TiMo₃Ga₂C₂ (space group P3m1) by PBEsol → lowest optical phonon at the zone centre (negative if imaginary) 85.83 cm⁻¹, resistivity from phonons at 300 K (in the basal plane) 23.57 μΩ cm, resistivity from phonons at 300 K (along c) 242.0 μΩ cm, electron-phonon coupling constant λ 0.777, electrons' mean free path at 300 K 4.198 nm
InZn₂ (space group C2/m) by HSE06 → lowest optical phonon at the zone centre (negative if imaginary) 37.99 cm⁻¹